DFT results

Compound	Case	Method	Remark	avg. Bader charge of surface H2O (no cation bonds) [e]	Mean cation–H2O bond distance for 1-fold coordinated H2O at the surface [Å]	avg. H2O Bader charge (at the surface, bound to 1 cation) [e]
unsupported 8-cation-layer ZrO2 (-101) slab cleaved from the monoclinic P21/c phase	4 H2O adsorbed on each surface per 35 Å² cell	r2SCAN+rVV10	not checked against measurements	0.00	2.35	0.01